- C2Hf3N2Zr3 (space group Pm, monoclinic), 2/2 SL: DFT-LDA average distance from Zr to its 3 nearest neighbors 2.261 Å, average distance from Hf to its 3 nearest neighbors 2.229 Å
- HfNZr (space group Cmmm, orthorhombic), 1/1 SL: GGA-PBEsol average distance from Zr to its 3 nearest neighbors 2.247 Å